| compound | system | functional | remark | energy gain on adsorption of an isolated atom, E(slab) + E(free atom) − E(adatom/slab) [eV] |
|---|---|---|---|---|
| a single Nb adatom on Si(100)-(2×1), with one H on each dimer atom | including any reaction with the surface | HSE06+D3(BJ)//r2SCAN+rVV10 | the same calculation in r2SCAN+rVV10 missed its lab check; an atom lies within the surface; it reacts with the surface, and a lower structure may well be missing | 4.31 |